A (100)-oriented surface of ordered Si₀.₅Ge₀.₅ (No. 53) (7.9-Å-thick slab passivated with hydrogen) was studied in LDA (remark: doubtful: it includes the strain energy of another functional's geometry), where its surface energy relative to the bulk and H2 molecules equals 0.185 J/m². A (112̄0)-oriented surface of ordered Sn₀.₂₅Si₀.₇₅ (No. 156) (6.1-Å-thick slab passivated with hydrogen) was studied in PBE (remark: doubtful: the reference from which the result counts may be unsound), where its surface energy relative to the bulk and H2 molecules equals 0.112 J/m². A (101̄0)-oriented surface of lonsdaleite (C) (8.7-Å-thick slab passivated with hydrogen) was studied in PET-MAD-S 1.6 (machine-learned potential), where its surface energy relative to the bulk and H2 molecules equals -0.642 J/m². Within MACE-MPA-0 (machine-learned potential), a (112̄0)-oriented surface of SnSi₅ (No. 156) (4.0-Å-thick slab passivated with hydrogen) is found to have a surface energy relative to the bulk and H2 molecules of 0.006 J/m². Within MS2, the (10-10) surface of 2H-SiC (P63mc) (13.3 Å film, hydrogen-capped) (remark: doubtful: it includes the strain energy of another functional's geometry) is found to have a surface energy relative to the bulk and H2 molecules of -0.141 J/m². Within r²SCAN+rVV10, a (110)-oriented surface of Ge (18.3-Å-thick slab passivated with hydrogen) (remark: doubtful: it includes the strain energy of another functional's geometry) is found to have a surface energy relative to the bulk and H2 molecules of 0.446 J/m². Within LDA, a (001)-oriented surface of Si (9.5-Å-thick slab passivated with hydrogen) (remark: doubtful: it includes the strain energy of another functional's geometry) is found to have a surface energy relative to the bulk and H2 molecules of 0.339 J/m². Within PET-OMAD-S (machine-learned potential), a (112̄0)-oriented surface of SnSi₂Ge₃ (No. 156) (6.1-Å-thick slab passivated with hydrogen) is found to have a surface energy relative to the bulk and H2 molecules of 0.241 J/m². Within PBE, a (112̄0)-oriented surface of ordered Si₀.₅Ge₀.₂₅Sn₀.₂₅ (No. 160) (6.2-Å-thick slab passivated with hydrogen) is found to have a surface energy relative to the bulk and H2 molecules of 0.133 J/m². A (101̄0)-oriented surface of ordered Sn₀.₂₅Ge₀.₇₅ (No. 164) (7.2-Å-thick slab passivated with hydrogen) was studied in PBEsol, where its surface energy relative to the bulk and H2 molecules equals 0.301 J/m². Within PBEsol, the (11-20) surface of SnGe (P63mc) (6.5 Å film, hydrogen-capped) is found to have a surface energy relative to the bulk and H2 molecules of 0.407 J/m². Within PBEsol, a (001)-oriented surface of Ge₂Si (No. 15) (12.9-Å-thick slab passivated with hydrogen) is found to have a surface energy relative to the bulk and H2 molecules of 0.246 J/m². A (001)-oriented surface of ordered Ge₀.₈Si₀.₂ (No. 12) (11.0-Å-thick slab passivated with hydrogen) was studied in PBE, where its surface energy relative to the bulk and H2 molecules equals 0.528 J/m². A (010)-oriented surface of Sn₂SiGe₃ (No. 8) (8.5-Å-thick slab passivated with hydrogen) was studied in PBE, where its surface energy relative to the bulk and H2 molecules equals 0.342 J/m². A (112̄0)-oriented surface of ordered Sn₀.₅Ge₀.₂₅Si₀.₂₅ (No. 156) (8.4-Å-thick slab passivated with hydrogen) was studied in r²SCAN, where its surface energy relative to the bulk and H2 molecules equals 0.103 J/m². A (100)-oriented surface of SnSi₂ (No. 119) (4.1-Å-thick slab passivated with hydrogen) was studied in r²SCAN, where its surface energy relative to the bulk and H2 molecules equals 0.216 J/m². Within SevenNet-0 (machine-learned potential), a (112̄0)-oriented surface of Si₃Ge₂Sn (No. 156) (4.1-Å-thick slab passivated with hydrogen) is found to have a surface energy relative to the bulk and H2 molecules of 0.059 J/m². Within PBE, a (010)-oriented surface of SnGe₂C₃ (No. 44) (15.0-Å-thick slab passivated with hydrogen) (remark: doubtful: it includes the strain energy of another functional's geometry) is found to have a surface energy relative to the bulk and H2 molecules of -0.325 J/m². A (001)-oriented surface of ordered Ge₀.₄Si₀.₆ (No. 12) (10.6-Å-thick slab passivated with hydrogen) was studied in PBEsol, where its surface energy relative to the bulk and H2 molecules equals 0.509 J/m². Within r²SCAN, a (112̄0)-oriented surface of GeSi₂ (No. 156) (7.9-Å-thick slab passivated with hydrogen) (remark: doubtful: it includes the strain energy of another functional's geometry) is found to have a surface energy relative to the bulk and H2 molecules of 0.192 J/m². Within SevenNet-0 (machine-learned potential), a (112̄0)-oriented surface of Si₃GeSn₂ (No. 156) (8.3-Å-thick slab passivated with hydrogen) is found to have a surface energy relative to the bulk and H2 molecules of 0.112 J/m². Within PET-OMAD-S (machine-learned potential), a (100)-oriented surface of ordered Si₀.₅Ge₀.₅C (No. 115) (11.0-Å-thick slab passivated with hydrogen) is found to have a surface energy relative to the bulk and H2 molecules of -0.239 J/m². Within PET-OMAD-S (machine-learned potential), a (010)-oriented surface of Sn₃GeSi₂ (No. 44) (6.5-Å-thick slab passivated with hydrogen) is found to have a surface energy relative to the bulk and H2 molecules of 0.340 J/m². A (100)-oriented surface of ordered Si₀.₅Sn₀.₅ (No. 44) (4.2-Å-thick slab passivated with hydrogen) was studied in PET-OMat-S (machine-learned potential), where its surface energy relative to the bulk and H2 molecules equals 0.170 J/m². The (110) surface of zinc-blende SnC (F-43m) (5.4 Å film, hydrogen-capped) was studied in SevenNet-0 (machine-learned potential), where its surface energy relative to the bulk and H2 molecules equals -0.099 J/m².